rev-vdW-DF2//r2SCAN+rVV10 predicts that the etch step (*Si)SiCl3 + HCl(g) → *SiH + SiCl4(g) (HCl breaking the last Si-Si back bond) on Si(111) covered by 1 ML H (one per top Si atom) (1.15 nm² slab cell) (remark: r2SCAN+rVV10 missed its lab check on barriers) has an intrinsic activation energy (relative to the adsorbed reactant) of 2.03 eV, an energy of the TS referenced to the separated reactants of 1.83 eV, an E_TS − E_products(ads) of 2.42 eV and an overall barrier height with desorption, max(E_j − E_i) for state j after state i of 2.03 eV.
HSE06-D3(BJ)//r2SCAN+rVV10 predicts that the reaction O-H* + Ru(chd)(CO)3 → O-Ru(CO)3(chd·H)* (Ru(chd)(CO)3 = tricarbonyl(1,3-cyclohexadiene)ruthenium) on native oxide of molybdenum, modeled as amorphous MoO3 with 4.1 OH per nm² (in-plane cell area 1.46 nm²) (remark: r2SCAN+rVV10 missed its lab check on barriers; an electron probably moves on adsorption; one patch of a glass that a learned potential made) has an E_a from the adsorbed state of 0.74 eV.
rev-vdW-DF2//r2SCAN+rVV10 gives the reaction AsH3(g) → AsH2* + H* (dissociative adsorption; AsH2 goes to the Si atom and H to the Ge atom) at the two atoms of one dimer (bare Si and bare Ge) on otherwise H-terminated Si(001)-(2×1) (in-plane supercell area 2.36 nm²) (remark: r2SCAN+rVV10 missed its lab check on barriers) an activation barrier from the adsorbed state of 0.58 eV, an apparent barrier referenced to separated reactants of -0.19 eV and a backward reaction barrier of 1.77 eV.
r2SCAN+rVV10 predicts that the etch step (*CH2)(*O)2SiF + H(g) → (*O)2SiF• + *CH3 (H• breaking the Si-C back bond, from the C side; CH2 in place of one of the site's O neighbours) on OH-terminated α-cristobalite SiO2(101) (4.9 single silanols/nm²) (1.63 nm² slab cell) (remark: this method missed its lab check on barriers; semilocal DFT tends to lower or remove radicals' barriers) has an intrinsic activation energy (relative to the adsorbed reactant) of 1.23 eV, an energy of the TS referenced to the separated reactants of 1.15 eV and an overall barrier height, max(E_j − E_i) for state j after state i of 1.23 eV.